Q: What does r2SCAN+rVV10 give for Hf-doped wurtzite Al₀.₇₅Sc₀.₂₅N with Hf on 6.25% of cation sites and charge-compensating vacancies on 2.08% of cation sites (film orientation (0001), +2% biaxial strain, Al₃₂Sc₁₂Hf₃N₄₈ simulation cell, one quasi-random structure)?
A: The (Z*11 + Z*22)/2 of N, mean, with axis 3 along c is -2.74 e and the mean Z*33 of N (3 ∥ c) is -3.04 e.

Task: estimate the r2SCAN+rVV10 result for wurtzite AlN with Ca on 8.33% of the cation sites and Ti on 8.33% of the cation sites ((0001) film at -3% biaxial strain, one quasi-random Al40Ca4Ti4N48 cell).
Answer: (Z*11 + Z*22)/2 of N, mean, with axis 3 along c -2.62 e and mean Z*33 of N (3 ∥ c) -2.78 e

Task: estimate the r2SCAN+rVV10 result for wurtzite GaN with Sr on 4.17% of the cation sites and Sn on 4.17% of the cation sites (stress-free, one quasi-random Ga44Sr2Sn2N48 cell).
Answer: (Z*11 + Z*22)/2 of N, mean, with axis 3 along c -2.66 e and mean Z*33 of N (3 ∥ c) -2.80 e

Task: estimate the r2SCAN+rVV10 result for wurtzite GaN with Ca on 8.33% of the cation sites and Hf on 8.33% of the cation sites ((0001) film at -2% biaxial strain, one quasi-random Ga40Ca4Hf4N48 cell).
Answer: (Z*11 + Z*22)/2 of N, mean, with axis 3 along c -2.68 e and mean Z*33 of N (3 ∥ c) -2.86 e